Q: What does DFT-r2SCAN give for CuGaTeS (I2_12_12_1, #24)?
A: The elastic constant C44 is 42.3 GPa, the elastic constant C55 is 40.1 GPa and the elastic constant C66 is 45.7 GPa.

Task: estimate the DFT-r2SCAN result for In2Sn2O7 (Fd-3m, #227).
Answer: elastic constant C11 352 GPa, elastic constant C12 105 GPa and elastic constant C44 60.5 GPa

Q: What does DFT-r2SCAN give for LaPd4Zn (Cmmm)?
A: The elastic constant C44 is 28.2 GPa, the elastic constant C55 is 59.7 GPa and the elastic constant C66 is 33.7 GPa.

Q: What does r²SCAN+rVV10 give for As2Te2Se (R-3m, #166)?
A: The elastic constant C11 is 106 GPa, the elastic constant C12 is 21.7 GPa, the elastic constant C13 is 17.8 GPa, the elastic constant C33 is 36.2 GPa, the elastic constant C44 is 15.0 GPa and the elastic constant C14 is -8.1 GPa.

Task: estimate the DFT-r2SCAN result for RhIr2Pt (P4mm).
Answer: elastic constant C11 598 GPa, elastic constant C12 155 GPa, elastic constant C13 225 GPa, elastic constant C33 490 GPa, elastic constant C44 179 GPa and elastic constant C66 146 GPa

Task: estimate the DFT-r2SCAN result for Nb2Fe3Zn (P6_3/mmc, #194).
Answer: elastic constant C11 307 GPa, elastic constant C12 99.4 GPa, elastic constant C13 90.6 GPa, elastic constant C33 327 GPa and elastic constant C44 44.1 GPa

Q: What does DFT-r2SCAN give for MgAu3In (Cm, #8)?
A: The elastic constant C44 is 44.9 GPa, the elastic constant C55 is 26.6 GPa, the elastic constant C66 is 34.8 GPa, the elastic constant C15 is -11.8 GPa, the elastic constant C25 is -4.3 GPa and the elastic constant C35 is -16.2 GPa.

Task: estimate the DFT-r2SCAN result for YTaO2(TeO3)2 (Cmce, #64).
Answer: elastic constant C11 238 GPa, elastic constant C12 56.2 GPa, elastic constant C13 33.6 GPa, elastic constant C22 174 GPa, elastic constant C23 37.3 GPa and elastic constant C33 105 GPa

Task: estimate the DFT-r2SCAN result for MgPd2Pt4 (C2/m, #12).
Answer: elastic constant C11 306 GPa, elastic constant C12 182 GPa, elastic constant C13 137 GPa, elastic constant C22 271 GPa, elastic constant C23 164 GPa and elastic constant C33 305 GPa

Task: estimate the DFT-r2SCAN result for BiInTa2O8 (P-1).
Answer: elastic constant C45 3.0 GPa, elastic constant C46 4.2 GPa and elastic constant C56 2.4 GPa

Task: estimate the DFT-r2SCAN result for Ca3AgIn3Sn2 (P-62m, #189).
Answer: elastic constant C11 86.4 GPa, elastic constant C12 35.2 GPa, elastic constant C13 26.4 GPa, elastic constant C33 93.4 GPa and elastic constant C44 35.3 GPa

Q: What does DFT-r2SCAN give for Y2Mo2C3 (C2/m, #12)?
A: The elastic constant C46 is -13.7 GPa.

Task: estimate the DFT-r2SCAN result for HfNb3Mn8 (Cm, #8).
Answer: elastic constant C46 0.5 GPa

Q: What does DFT-r2SCAN give for Sr4AgGa3 (Pmm2, #25)?
A: The elastic constant C44 is 18.1 GPa, the elastic constant C55 is 11.9 GPa and the elastic constant C66 is 19.8 GPa.

Q: What does DFT-r2SCAN give for 2-MnP4 (P-1, #2)?
A: The elastic constant C24 is -3.9 GPa, the elastic constant C25 is 15.4 GPa, the elastic constant C26 is 3.9 GPa, the elastic constant C34 is -14.6 GPa, the elastic constant C35 is -19.9 GPa and the elastic constant C36 is -4.3 GPa.

Task: estimate the DFT-r2SCAN result for Er2O2Se (P-3m1, #164).
Answer: elastic constant C11 215 GPa, elastic constant C12 89.6 GPa, elastic constant C13 78.0 GPa, elastic constant C33 224 GPa, elastic constant C44 84.6 GPa and elastic constant C14 2.5 GPa

Q: What does DFT-r2SCAN give for Cr3CP (Cmcm, #63)?
A: The elastic constant C44 is 117 GPa, the elastic constant C55 is 129 GPa and the elastic constant C66 is 132 GPa.

Q: What does DFT-r2SCAN give for ferroelectric LiTaO3 (R3c)?
A: The elastic constant C11 is 241 GPa, the elastic constant C12 is 53.4 GPa, the elastic constant C13 is 84.5 GPa, the elastic constant C33 is 284 GPa, the elastic constant C44 is 95.3 GPa and the elastic constant C14 is -7.5 GPa.
As measured, LiTaO3 (R3c) has a C11 of 233 GPa (single crystal, 298 K, constant field), a C12 of 47 GPa (single crystal, 298 K, constant field), a C13 of 79 GPa, a C33 of 275 GPa (single crystal, 298 K) and a C44 of 94 GPa (trigonal, single crystal, constant electric field).

Q: What does DFT-r2SCAN give for CoAu4Zn5 (P4/mmm)?
A: The elastic constant C11 is 146 GPa, the elastic constant C12 is 131 GPa, the elastic constant C13 is 126 GPa, the elastic constant C33 is 159 GPa, the elastic constant C44 is 59.3 GPa and the elastic constant C66 is 66.4 GPa.

Q: What does r²SCAN+rVV10 give for SbCl2F5 (P-1, #2)?
A: The elastic constant C24 is 0.8 GPa, the elastic constant C25 is 1.0 GPa, the elastic constant C26 is 1.5 GPa, the elastic constant C34 is -3.7 GPa, the elastic constant C35 is 2.2 GPa and the elastic constant C36 is -4.3 GPa.

Q: What does DFT-r2SCAN give for Sr2PdZn2 (C2/m)?
A: The elastic constant C44 is 17.6 GPa, the elastic constant C55 is 15.9 GPa, the elastic constant C66 is 15.5 GPa, the elastic constant C15 is -2.2 GPa, the elastic constant C25 is 6.0 GPa and the elastic constant C35 is -4.2 GPa.

Task: estimate the DFT-r2SCAN result for K2CuF4 (I4/mmm).
Answer: elastic constant C11 66.7 GPa, elastic constant C12 30.9 GPa, elastic constant C13 34.2 GPa, elastic constant C33 96.8 GPa, elastic constant C44 15.3 GPa and elastic constant C66 20.4 GPa

Task: estimate the r²SCAN+rVV10 result for C10H15Br2N3Zn (P-1, #2).
Answer: elastic constant C11 24.8 GPa, elastic constant C12 6.4 GPa, elastic constant C13 6.9 GPa, elastic constant C22 15.1 GPa, elastic constant C23 7.5 GPa and elastic constant C33 18.0 GPa

Q: What does DFT-r2SCAN give for Ba7In2Se6F8 (C2/m, #12)?
A: The elastic constant C44 is 20.9 GPa, the elastic constant C55 is 15.9 GPa, the elastic constant C66 is 23.1 GPa, the elastic constant C15 is 0.5 GPa, the elastic constant C25 is -10.9 GPa and the elastic constant C35 is 6.7 GPa.

Task: estimate the r²SCAN+rVV10 result for Rb2TlAs (P2_1/m, #11).
Answer: elastic constant C11 27.6 GPa, elastic constant C12 8.5 GPa, elastic constant C13 10.6 GPa, elastic constant C22 39.5 GPa, elastic constant C23 11.9 GPa and elastic constant C33 23.0 GPa

Q: What does r²SCAN+rVV10 give for AuSnF6 (P-1, #2)?
A: The elastic constant C45 is 0.3 GPa, the elastic constant C46 is 5.9 GPa and the elastic constant C56 is 8.0 GPa.

Task: estimate the DFT-r2SCAN result for Ba2IrPdGa6 (R-3m, #166).
Answer: elastic constant C11 132 GPa, elastic constant C12 55.7 GPa, elastic constant C13 49.4 GPa, elastic constant C33 123 GPa, elastic constant C44 45.7 GPa and elastic constant C14 -20.0 GPa

Task: estimate the DFT-r2SCAN result for Mn2PdS4 (Fd-3m).
Answer: elastic constant C11 109 GPa, elastic constant C12 67.1 GPa and elastic constant C44 31.4 GPa

Task: estimate the r²SCAN+rVV10 result for SbSeS5 (P1, #1).
Answer: elastic constant C45 -1.7 GPa, elastic constant C46 0.9 GPa and elastic constant C56 2.7 GPa

Task: estimate the DFT-r2SCAN result for MgMnRh2 (P4/mmm, #123).
Answer: elastic constant C11 271 GPa, elastic constant C12 67.9 GPa, elastic constant C13 117 GPa, elastic constant C33 221 GPa, elastic constant C44 102 GPa and elastic constant C66 55.5 GPa

Task: estimate the DFT-r2SCAN result for Pd9Al2Te (P4/mmm, #123).
Answer: elastic constant C11 208 GPa, elastic constant C12 145 GPa, elastic constant C13 150 GPa, elastic constant C33 201 GPa, elastic constant C44 62.3 GPa and elastic constant C66 67.7 GPa

Q: What does r²SCAN+U+rVV10 give for TlFe2Br8 (C2/m, #12)?
A: The elastic constant C44 is 3.7 GPa, the elastic constant C55 is 4.4 GPa, the elastic constant C66 is 5.1 GPa, the elastic constant C15 is -3.6 GPa, the elastic constant C25 is 0.1 GPa and the elastic constant C35 is 2.0 GPa.